Calculated properties

wurtz-stannite Cu2MgSiSe4 by r2SCAN -> calculated minimum vertical gap between the valence and conduction bands 1.34 eV